* NaBa3SrTa3O12 (R-3m): r2SCAN meta-GGA (remark: doubtful: the cell and its end members may not have kept one structure) ΔH_mix relative to NaBa4Ta3O12 (Im-3m) and NaSr4Ta3O12 (Im-3m) 1.956 meV per atom